{"compound": "NiRuSi2", "space_group": "P21", "system": "substitutional zinc impurity at the silicon site (Zn_Si) (next to 3 Ni, 4 Ru and 6 Si), substituted fraction x = 1/16", "method": "DFT (PBEsol)", "cell length a [angstrom]": 4.570, "unit-cell edge length b [angstrom]": 4.607, "unit-cell edge length c [angstrom]": 4.575, "mean distance between the dopant and its 13 nearest neighbours [angstrom]": 2.647, "change in cell volume per atom [%]": 0.660}
{"compound": "hcp Ag", "method": "SCC-DFTB (tight binding)", "density of states N(E) averaged over approximately EF ± 0.2 eV [states/eV per atom]": 0.354, "mean carrier speed at the Fermi energy [10⁵ m/s]": 10.76}
{"compound": "ordered Cd0.5Zn0.5Te(11-20) surface", "space_group": "R3m", "system": "4.5 Å slab", "method": "PBE+D3(BJ)", "calculated lowest direct band-gap energy E_dir [eV]": 2.360}
{"compound": "Zn2CdMgO4", "space_group": "P3m1", "method": "DFT (PBE)", "remark": "doubtful", "static εr": 10.4}
{"compound": "Bi3AlGa2", "space_group": "P3m1", "system": "substitutional magnesium impurity at the aluminum site (Mg_Al), substituted fraction x = 1/4", "method": "DFT (LDA)", "density of states N(E) averaged over approximately EF ± 0.4 eV [states/eV per atom]": 0.172}
{"compound": "O'3-NiNaO2(100) surface", "space_group": "C2/m", "system": "7.5 Å slab", "method": "HSE03", "calculated VBM–CBM gap [eV]": 1.58}
{"compound": "Al6As3PSb2", "space_group": "C2", "method": "DFT (PBEsol)", "theoretical Vickers hardness (Hv, empirical model) [GPa]": 5.371, "longitudinal sound velocity vl (polycrystalline) [km s⁻¹]": 5.530, "aggregate shear-wave velocity VS [km s⁻¹]": 3.084, "Debye temperature from elastic constants [K]": 352.1}
{"compound": "Zr4C3N", "space_group": "Pm-3m", "method": "DFT (PBE)", "formation energy [eV/atom]": -1.18}